crystal	symmetry	case	theory	remark	result
wurtzite AlN	-	hydrogen–titanium defect pair (Hᵢ–Ti_{Al}), charge state 0	DFT (r2SCAN)	such values missed their lab check, which had only other elements	initial-state Al 2p core-level binding-energy shift relative to the perfect crystal, averaged over 2 atoms 2.3 Å from the defect center 0.06 eV; initial-state Al 2p core-level binding-energy shift relative to the perfect crystal, averaged over 2 atoms 2.7 Å from the defect center 0.15 eV; initial-state Al 2p core-level shift ΔE_B with respect to the perfect crystal for the atom at 3.3 Å from the defect centre 0.05 eV; initial-state Al 2p core-level shift ΔE_B with respect to the perfect crystal for the atom at 3.5 Å from the defect centre -0.01 eV; initial-state Al 2p core-level shift ΔE_B with respect to the perfect crystal for the atom at 4.5 Å from the defect centre -0.16 eV
alpha-Al2O3	R-3c	S on O's site, charge 0	DFT (r2SCAN)	such values missed their lab check, which had only other elements	initial-state Al 2p core-level binding-energy shift relative to the perfect crystal, averaged over 2 atoms 2.1 Å from the defect center -0.29 eV; initial-state Al 2p core-level binding-energy shift relative to the perfect crystal, averaged over 2 atoms 2.2 Å from the defect center -0.11 eV